Computed values

1. Al$_{4}$Pt$_{3}$Sr$_{2}$Ge (P-4m2): vdW-DF3-opt2 near-Fermi-level density of states (DOS, window half-width ≈ 0.4 eV) 0.493 states/eV per atom
2. Cu$_{3}$Ti (P6$_{3}$/mmc): DFT-r2SCAN near-Fermi-level density of states (DOS, window half-width ≈ 0.4 eV) 0.880 states/eV per atom